Crystal & Symmetry & System & Functional & Average distance from each atom to its closest neighbor [Å] & Extent of the slab's atomic coordinates along the surface normal [Å] & Shortest interatomic distance [Å] \\
\hline
InGaAl2Sb4 & Cm & (010) surface, 4.4 Å film & DFT (PBEsol) & 2.642 & 2.952 & 2.602 \\
orthorhombic HfMoO$_5$ & Pmn2$_1$ & (100) face, 5.7 Å film & DFT (PBEsol) & 1.826 & 6.100 & 1.682 \\
vacancy-ordered double perovskite Cl$_6$Cs$_2$Te & Fm-3m & (111) face, 12.5 Å film & DFT (PBE) & 2.824 & 9.253 & 2.554 \\
orthorhombic PdPtZn$_2$ & Pmmm & (110) face, 4.4 Å film & DFT (PBEsol) & 2.598 & 2.485 & 2.594 \\
orthorhombic AsZn & Pbca & (010) face, 11.0 Å film & DFT (PBE) & 2.476 & 9.090 & 2.449 \\
monoclinic Al$_2$In$_3$P$_4$Sb & Cm & (010) face, 8.2 Å film & DFT (PBEsol) & 2.450 & 7.449 & 2.322 \\
monoclinic PbSnTe$_2$ & C2/m & (010) face, 4.6 Å film & DFT (PBE) & 3.004 & 2.369 & 2.967 \\
monoclinic GeNiPtSi & P2$_1$/m & (010) face, 3.6 Å film & DFT (PBE) & 2.295 & 3.202 & 2.214 \\